We ran rev-vdW-DF2//r²SCAN+rVV10 on PH$_3$ on amorphous InGaZnO$_4$ with 6.9 OH/nm² (associative (non-dissociative) adsorption at 0.86 nm⁻²) (remark: not checked against measurements; one small patch, and a learned potential made the glass; the surface is metastable, as it has a lower form) and found that its adsorbate binding energy E$_b$ (more negative = stronger binding) is -0.41 eV.